The band of the symmetric Ir-C stretch of CH bonded to two C and Ir (one mode per cell) at the reacting site before the step C5H5* + H* → CpH (earlier: CpH dissociates at a bond to H) on bare Ir(111) (1.0 nm² cell) was studied in DFT-PBEsol, where its d_avg of the bonds involved in the stretching mode equals 2.184 Å.